Computed values

Crystal & Case & Functional & Shortest bond from adsorbate O to surface Ru [Å] & Longest O-C bond length within the adsorbate [Å] & C-H bond length within the adsorbate [Å] & O-H bond length within the adsorbate [Å] \\
\hline
HCOOH on ruthenium(0001) with a chd precoverage of 1.9 per nm² & 1.59 nm² cell, chd: 1,3-cyclohexadiene & rev-vdW-DF2 & 2.19 & 1.31 & 1.10 & 1.04 \\